Computed values

At the DFT-PBEsol level, a Pd$_{\mathrm{Ru}}$ center in ruthenium aluminide (Pm$\bar{3}$m) (remark: not checked against measurements) shows a defect formation energy relative to the lowest-energy Pd site at the Ru-rich limit where a native defect becomes spontaneous of 0.00 eV, a defect formation energy relative to the lowest-energy Pd site at the Al-rich limit where a native defect becomes spontaneous of 0.00 eV and a defect formation energy relative to the lowest-energy Pd site, with chemical potentials halfway between their extremes of 0.00 eV. According to RPBE, a Pd$_{\mathrm{i}}$ center in cobalt disilicide (Fm$\bar{3}$m) (remark: not checked against measurements) has a defect formation energy relative to the lowest-energy Pd site at the Co-rich limit where a native defect becomes spontaneous of 0.51 eV, a defect formation energy relative to the lowest-energy Pd site at the Si-rich limit where a native defect becomes spontaneous of 1.41 eV and a defect formation energy relative to the lowest-energy Pd site, with chemical potentials halfway between their extremes of 0.96 eV.